First-principles data

| Compound | Case | Theory | Remark | Plane-resolved DOS at E = E_F in cation plane no. 1 [per eV per cation] | Plane-resolved DOS at E = E_F in cation plane no. 2 [per eV per cation] | Plane-resolved DOS at E = E_F in cation plane no. 3 [per eV per cation] | Plane-resolved DOS at E = E_F in cation plane no. 4 [per eV per cation] | Plane-resolved DOS at E = E_F in cation plane no. 5 [per eV per cation] | Plane-resolved DOS at E = E_F in cation plane no. 6 [per eV per cation] |
|---|---|---|---|---|---|---|---|---|---|
| shorted PbZr0.5Ti0.5O3 FeCAP (P4mm phase, (001) orientation) with NiO2-terminated LaNiO3(001) on both sides | 17 cation planes thick, ending in PbO, ordered alloy, cubic perovskite LaNiO3 strained to fit the film, abrupt single-domain model, planes counted from the interface that the polarization points away from | r²SCAN+rVV10 | not checked against measurements; the electrode is strained by up to 5.1% | 0.34 | 0.024 | 0.039 | 0.0028 | 0.0048 | 0.00033 |
| short-circuited metal-insulator-metal stack (metal: Al(111), insulator: wurtzite Al0.67Sc0.33N(0001)) | 8 cation planes thick, ordered alloy with zigzag chains of the rarer cation, fcc Al strained to fit the film, abrupt single-domain model, with 2/3 N added for each outermost cation at its top interface, polarized away from the top interface, planes counted from the interface that the polarization points away from | r²SCAN+rVV10 | not checked against measurements; an electrode reconstructed | 0.0045 | 0.00060 | 7.4e-05 | 3.2e-05 | 0.00013 | 0.00074 |
| wurtzite Al0.67Sc0.33N(0001) film sandwiched between Si-terminated CoSi2(111) electrodes under short-circuit conditions | 8 cation planes thick, ordered alloy with zigzag chains of the rarer cation, fluorite-type CoSi2 strained to fit the film, abrupt single-domain model, polarized from bottom to top, with one N moved from the film's outermost layer into the electrode at the top interface, one per 83 Å², neutral cell, planes counted from the interface that the polarization points away from | r²SCAN+rVV10 | not checked against measurements; an electrode reconstructed | 0.012 | 0.0012 | 0.00016 | 6.2e-05 | 0.00031 | 0.0012 |
| ferroelectric Pca2_1 Hf0.5Zr0.5O2(001) film sandwiched between Mo(110) electrodes under short-circuit conditions | 8 cation planes thick, ordered alloy, bcc Mo strained to fit the film, abrupt single-domain model, polarization counted from cubic fluorite, polarized from bottom to top, with one O vacancy between cation planes 5 and 6 from the bottom, on a site that is threefold in the bulk, one per 79 Å², neutral cell, planes counted from the interface that the polarization points away from | r²SCAN+rVV10 | not checked against measurements; the defect is spread over several sites | 0.12 | 0.0089 | 0.00063 | 0.00010 | 0.00019 | 0.0015 |
| shorted PbTiO3 FeCAP (P4mm phase, (001) orientation) with SrO-terminated SrNbO3(001) on both sides | 17 cation planes thick, ending in TiO2, cubic perovskite SrNbO3 strained to fit the film, abrupt single-domain model, planes counted from the interface that the polarization points away from | r²SCAN+rVV10 | not checked against measurements | 0.028 | 0.0011 | 0.11 | 0.0019 | 0.19 | 0.0030 |
| a shorted capacitor of tetragonal (P4mm) PbZr0.5Ti0.5O3 (001) between O-ended RuO2(101) electrodes | 11 cation planes thick, ending in PbO, ordered alloy, rutile RuO2 strained to fit the film, single domain, planes counted from the interface that the polarization points away from | r²SCAN+rVV10 | not checked against measurements; the electrode is strained by up to 5.5%; an interface reacted | 0.094 | 0.0083 | 0.0020 | 0.00032 | 0.00011 | 1.7e-05 |
| a shorted capacitor of polar (Pca21) HfO2 (001) between RhAl(110) electrodes | 8 cation planes thick, CsCl-type RhAl strained to fit the film, abrupt single-domain model, polarization counted from cubic fluorite, planes counted from the interface that the polarization points away from | r²SCAN+rVV10 | not checked against measurements | 0.070 | 0.0039 | 0.00025 | 1.9e-05 | 2.8e-05 | 0.00036 |
| a shorted capacitor of tetragonal (P4mm) PbTiO3 (001) between Pt(001) electrodes | 9 cation planes thick, ending in PbO, fcc Pt strained to fit the film, abrupt single-domain model, planes counted from the interface that the polarization points away from | r²SCAN+rVV10 | not checked against measurements | 0.13 | 0.034 | 0.0048 | 0.0013 | 0.00020 | 0.00057 |